DFT results

## NaLiTa2O6 (R3), R3 order with 50% unlike pairs
DFT-LDA results
remark: doubtful: it includes the strain energy of another functional's geometry
energy of formation: -2.84 eV/atom